Computed values

## wurtzite ZnO with 8.33% Cd on the cation sublattice, (0001)-oriented film at +3% biaxial strain, single Zn44Cd4O48 special quasirandom structure
r²SCAN+rVV10 results
effective coordination number of Zn: 4.0
mean bond length of Zn: 1.990 Å
effective coordination number of Cd: 4.0
mean bond length of Cd: 2.192 Å
effective coordination number of O: 3.9
mean bond length of O: 1.999 Å

## Na/Sc co-doped rocksalt ZnO with 25% Na and 25% Sc on the cation sites, 0 GPa, Zn24Na12Sc12O48 quasirandom supercell, single configuration
r²SCAN+rVV10 results
effective coordination number of Zn: 5.5
mean bond length of Zn: 2.133 Å
effective coordination number of Sc: 5.8
mean bond length of Sc: 2.115 Å
effective coordination number of Na: 5.9
mean bond length of Na: 2.298 Å

## sphalerite-type ZnO with Na and Y occupying 16.7% and 16.7% of the cation sublattice, respectively, 0 GPa, Zn32Na8Y8O48 quasirandom supercell, single configuration
r²SCAN+rVV10 results
effective coordination number of Zn: 3.9
mean bond length of Zn: 1.972 Å
effective coordination number of Y: 4.1
mean bond length of Y: 2.152 Å
effective coordination number of Na: 3.9
mean bond length of Na: 2.244 Å

## zinc blende ZnS with Ca on 16.7% of the cation sites, stress-free, one quasi-random Zn40Ca8S48 cell
r²SCAN+rVV10 results
effective coordination number of Zn: 4.0
mean bond length of Zn: 2.340 Å
effective coordination number of Ca: 4.0
mean bond length of Ca: 2.660 Å
effective coordination number of S: 3.8
mean bond length of S: 2.364 Å

## h-BN-like ZnO with 12.5% Ga and 6.25% compensating vacancies on the cation sublattice, constrained to be planar, 0 GPa, Zn39Ga6O48 quasirandom supercell, single configuration
r²SCAN+rVV10 results
effective coordination number of Zn: 4.3
mean bond length of Zn: 2.013 Å
effective coordination number of Ga: 4.4
mean bond length of Ga: 1.907 Å
effective coordination number of O: 4.1
mean bond length of O: 1.995 Å

## Be-substituted Zn0.67Mg0.33O in the rocksalt structure (Be cation-site fraction 4.17%), 0 GPa, Zn30Mg16Be2O48 quasirandom supercell, single configuration
r²SCAN+rVV10 results
effective coordination number of Zn: 5.9
mean bond length of Zn: 2.119 Å
effective coordination number of Mg: 5.9
mean bond length of Mg: 2.100 Å
effective coordination number of Be: 3.0
mean bond length of Be: 1.627 Å

## manganese-doped zinc blende ZnO, 33.3 at.% on the cation sublattice, 0 GPa, Zn32Mn16O48 quasirandom supercell, single configuration
r²SCAN+rVV10 results
remark: an electronic state is unsure
effective coordination number of Zn: 4.0
mean bond length of Zn: 1.971 Å
effective coordination number of Mn: 4.0
mean bond length of Mn: 2.036 Å
effective coordination number of O: 4.0
mean bond length of O: 1.990 Å

## Se-substituted zinc blende Zn0.67Mg0.33O (8.33% of anion sites), 0 GPa, Zn32Mg16O44Se4 quasirandom supercell, single configuration
r²SCAN+rVV10 results
effective coordination number of Zn: 3.7
mean bond length of Zn: 1.991 Å
effective coordination number of Mg: 4.0
mean bond length of Mg: 1.975 Å
effective coordination number of O: 4.0
mean bond length of O: 1.978 Å

## zinc blende ZnO doped with Ga on 8.33% of cation sites, charge-compensated by cation vacancies on 4.17% of cation sites, 0 GPa, Zn42Ga4O48 quasirandom supercell, single configuration
r²SCAN+rVV10 results
effective coordination number of Zn: 4.0
mean bond length of Zn: 1.962 Å
effective coordination number of Ga: 3.9
mean bond length of Ga: 1.854 Å
effective coordination number of O: 3.8
mean bond length of O: 1.950 Å